Within r2SCAN meta-GGA, tetragonal hafnium germanide Hf2Ge (I4/mcm) ([001] axis strained uniaxially by +1%) (remark: doubtful) is found to have a density of states within about 0.2 eV of the Fermi level of 0.361 states/eV per atom.
TlSb2 (P6/mmm) was studied in DFT (PBEsol), where its density of states within about 0.2 eV of the Fermi level equals 0.492 states/eV per atom.
TiNiSi2 (Cmcm) was studied in r²SCAN+rVV10, where its density of states within about 0.2 eV of the Fermi level equals 0.257 states/eV per atom.
hexagonal Sc3RuCo2Ga3 intermetallic (P-62m) was studied in MS-B86bl, where its density of states within about 0.2 eV of the Fermi level equals 0.806 states/eV per atom and its spin polarisation near the Fermi level equals -23.57 %.
Within DFT (PBEsol), Cr5Ir (P4/mmm) (at 4 GPa) (remark: doubtful: the average over energy may be far from the value at the Fermi level itself, and can even change the other way) is found to have a density of states within about 0.2 eV of the Fermi level of 1.014 states/eV per atom.
Within HSE06 hybrid DFT, Ag5NiSn2 (R3m) (on the lattice of Cu5NiSn2) is found to have a density of states within about 0.2 eV of the Fermi level of 0.203 states/eV per atom.
Within r2SCAN meta-GGA, hexagonal Ti4GaSn intermetallic (P-6m2) (+0.5% (0001) biaxial strain) is found to have a density of states within about 0.2 eV of the Fermi level of 0.923 states/eV per atom, an energy relative to the unstrained cell of 0.671 meV/atom and a mean in-plane stress, positive in tension of 1.523 GPa.
rhombohedral ordered In0.8Ga0.2Sb (R-3m) was studied in DFT (PBEsol), where its density of states within about 0.2 eV of the Fermi level equals 0.571 states/eV per atom.